First-principles data

With r2SCAN+U, we obtain for Ca2 Co3 O8 (No. 2) (at T = 600 K) a percentage ratio of third-order to harmonic forces under classical thermal sampling of 20, a percent 4-phonon contribution to τ⁻¹ of heat-carrying phonons of 6 and a wave-like tunneling share of κ_L in percent of 6.
Calculations on F6 Hf1 Li2 (No. 162) (at T = 300 K) with r²SCAN yield a percentage ratio of third-order to harmonic forces under classical thermal sampling of 20, a percent 4-phonon contribution to τ⁻¹ of heat-carrying phonons of 10 and a wave-like tunneling share of κ_L in percent of 12.
Calculations on Ba3 O9 Pt2 Zr1 (No. 194) (at T = 600 K) with r²SCAN yield a percentage ratio of third-order to harmonic forces under classical thermal sampling of 20, a percent 4-phonon contribution to τ⁻¹ of heat-carrying phonons of 21 and a wave-like tunneling share of κ_L in percent of 29.
With r2SCAN+U+rVV10, we obtain for Ca1 Cl6 Mn1 Pb1 (No. 163) (at T = 300 K) a percentage ratio of third-order to harmonic forces under classical thermal sampling of 28, a percent 4-phonon contribution to τ⁻¹ of heat-carrying phonons of 19 and a wave-like tunneling share of κ_L in percent of 35.
With r2SCAN+rVV10, we obtain for Al1 Ge1 Te1 (No. 166) (at T = 600 K) a percentage ratio of third-order to harmonic forces under classical thermal sampling of 23, a percent 4-phonon contribution to τ⁻¹ of heat-carrying phonons of 20 and a wave-like tunneling share of κ_L in percent of 1.
With r²SCAN, we obtain for Ba1 O5 Zr2 (No. 12) (at T = 300 K) a percentage ratio of third-order to harmonic forces under classical thermal sampling of 15, a percent 4-phonon contribution to τ⁻¹ of heat-carrying phonons of 14 and a wave-like tunneling share of κ_L in percent of 34.
Calculations on NiAs-type CuSn (P63/mmc) (at 300 K) with r²SCAN yield a percentage ratio of third-order to harmonic forces under classical thermal sampling of 24, a percent 4-phonon contribution to τ⁻¹ of heat-carrying phonons of 12 and a wave-like tunneling share of κ_L in percent of 2.
With r²SCAN, we obtain for Al5 Bi3 S12 (No. 230) (at T = 300 K) a percentage ratio of third-order to harmonic forces under classical thermal sampling of 17, a percent 4-phonon contribution to τ⁻¹ of heat-carrying phonons of 11 and a wave-like tunneling share of κ_L in percent of 68.
Calculations on Ca6HfS8 (Fm-3m) (at 300 K) with r²SCAN yield a percentage ratio of third-order to harmonic forces under classical thermal sampling of 18, a percent 4-phonon contribution to τ⁻¹ of heat-carrying phonons of 6 and a wave-like tunneling share of κ_L in percent of 6.
With r²SCAN, we obtain for CaTe3O8 (C2/c) (at 600 K) a percentage ratio of third-order to harmonic forces under classical thermal sampling of 19, a percent 4-phonon contribution to τ⁻¹ of heat-carrying phonons of 9 and a wave-like tunneling share of κ_L in percent of 26.
With r²SCAN, we obtain for ordered Ge0.125Si0.875O2 (No. 152) (at T = 600 K) a percentage ratio of third-order to harmonic forces under classical thermal sampling of 18 and a percent 4-phonon contribution to τ⁻¹ of heat-carrying phonons of 45.
With r2SCAN+rVV10, we obtain for P2 S6 Th1 (No. 84) (at T = 300 K) a percentage ratio of third-order to harmonic forces under classical thermal sampling of 15, a percent 4-phonon contribution to τ⁻¹ of heat-carrying phonons of 18 and a wave-like tunneling share of κ_L in percent of 5.
Calculations on Ca2 Nb2 O7 (No. 2) (at T = 300 K) with r²SCAN yield a percentage ratio of third-order to harmonic forces under classical thermal sampling of 16, a percent 4-phonon contribution to τ⁻¹ of heat-carrying phonons of 10 and a wave-like tunneling share of κ_L in percent of 19.
With r²SCAN, we obtain for Hf1 O6 Sc1 Ta1 (No. 102) (at T = 600 K) a percentage ratio of third-order to harmonic forces under classical thermal sampling of 20, a percent 4-phonon contribution to τ⁻¹ of heat-carrying phonons of 12 and a wave-like tunneling share of κ_L in percent of 16.
Calculations on Ba3Si6O12N2 (P-3) (at 600 K) with r²SCAN yield a percentage ratio of third-order to harmonic forces under classical thermal sampling of 19, a percent 4-phonon contribution to τ⁻¹ of heat-carrying phonons of 14 and a wave-like tunneling share of κ_L in percent of 30.
With r²SCAN, we obtain for S6 V5 (No. 163) (at T = 600 K) a percentage ratio of third-order to harmonic forces under classical thermal sampling of 24 and a percent 4-phonon contribution to τ⁻¹ of heat-carrying phonons of 6.
Calculations on Se5 Sr6 Te1 (No. 12) (at T = 300 K) with r2SCAN+rVV10 yield a percentage ratio of third-order to harmonic forces under classical thermal sampling of 19 and a percent 4-phonon contribution to τ⁻¹ of heat-carrying phonons of 13.
With r2SCAN+U, we obtain for Mg1 Mn1 O4 Si1 (No. 62) (at T = 600 K) a percentage ratio of third-order to harmonic forces under classical thermal sampling of 20, a percent 4-phonon contribution to τ⁻¹ of heat-carrying phonons of 12 and a wave-like tunneling share of κ_L in percent of 21.
With r²SCAN, we obtain for Bi4 O11 Ta2 (No. 2) (at T = 300 K) a percentage ratio of third-order to harmonic forces under classical thermal sampling of 15, a percent 4-phonon contribution to τ⁻¹ of heat-carrying phonons of 16 and a wave-like tunneling share of κ_L in percent of 51.
Calculations on Al1 Gd3 S7 Zn1 (No. 173) (at T = 300 K) with r²SCAN yield a percentage ratio of third-order to harmonic forces under classical thermal sampling of 18, a percent 4-phonon contribution to τ⁻¹ of heat-carrying phonons of 8 and a wave-like tunneling share of κ_L in percent of 15.
With r²SCAN, we obtain for Fe1 Pt1 Sb2 Ti2 (No. 122) (at T = 300 K) a percentage ratio of third-order to harmonic forces under classical thermal sampling of 13, a percent 4-phonon contribution to τ⁻¹ of heat-carrying phonons of 3 and a wave-like tunneling share of κ_L in percent of 2.
Calculations on Ba3 Ca2 Sr1 Te6 (No. 12) (at T = 600 K) with r2SCAN+rVV10 yield a percentage ratio of third-order to harmonic forces under classical thermal sampling of 28, a percent 4-phonon contribution to τ⁻¹ of heat-carrying phonons of 17 and a wave-like tunneling share of κ_L in percent of 11.
Calculations on CuInCr4S8 (F-43m) (at 600 K) with r²SCAN yield a percentage ratio of third-order to harmonic forces under classical thermal sampling of 24, a percent 4-phonon contribution to τ⁻¹ of heat-carrying phonons of 15 and a wave-like tunneling share of κ_L in percent of 5.
Calculations on RbKAgF6 (Cm) (at 300 K) with r²SCAN yield a percentage ratio of third-order to harmonic forces under classical thermal sampling of 23, a percent 4-phonon contribution to τ⁻¹ of heat-carrying phonons of 19 and a wave-like tunneling share of κ_L in percent of 21.
With r²SCAN, we obtain for Cu1 P3 Si2 (No. 44) (at T = 300 K) a percentage ratio of third-order to harmonic forces under classical thermal sampling of 16, a percent 4-phonon contribution to τ⁻¹ of heat-carrying phonons of 6 and a wave-like tunneling share of κ_L in percent of 0.00.
With r²SCAN, we obtain for ordered TiGe0.5Si1.5 (No. 20) (at T = 600 K) a percentage ratio of third-order to harmonic forces under classical thermal sampling of 21, a percent 4-phonon contribution to τ⁻¹ of heat-carrying phonons of 9 and a wave-like tunneling share of κ_L in percent of 6.
Calculations on Bi2SiO5 (Cmc21) (at 300 K) with r²SCAN yield a percentage ratio of third-order to harmonic forces under classical thermal sampling of 14, a percent 4-phonon contribution to τ⁻¹ of heat-carrying phonons of 20 and a wave-like tunneling share of κ_L in percent of 23.
Calculations on B1 C1 Cl2 N1 Sr3 (No. 62) (at T = 600 K) with r²SCAN yield a percentage ratio of third-order to harmonic forces under classical thermal sampling of 25, a percent 4-phonon contribution to τ⁻¹ of heat-carrying phonons of 30 and a wave-like tunneling share of κ_L in percent of 39.
Calculations on Ba1 P4 Te2 (No. 62) (at T = 300 K) with r2SCAN+rVV10 yield a percentage ratio of third-order to harmonic forces under classical thermal sampling of 17, a percent 4-phonon contribution to τ⁻¹ of heat-carrying phonons of 12 and a wave-like tunneling share of κ_L in percent of 7.
With r²SCAN, we obtain for In1 S1 (No. 58) (at T = 300 K) a percentage ratio of third-order to harmonic forces under classical thermal sampling of 19, a percent 4-phonon contribution to τ⁻¹ of heat-carrying phonons of 6 and a wave-like tunneling share of κ_L in percent of 1.
With r2SCAN+rVV10, we obtain for Cu1 La1 Se2 (No. 10) (at T = 300 K) a percentage ratio of third-order to harmonic forces under classical thermal sampling of 21, a percent 4-phonon contribution to τ⁻¹ of heat-carrying phonons of 13 and a wave-like tunneling share of κ_L in percent of 7.
With r²SCAN, we obtain for ordered CuIn0.5Ga0.5O2 (No. 164) (at T = 600 K) a percentage ratio of third-order to harmonic forces under classical thermal sampling of 26, a percent 4-phonon contribution to τ⁻¹ of heat-carrying phonons of 17 and a wave-like tunneling share of κ_L in percent of 6.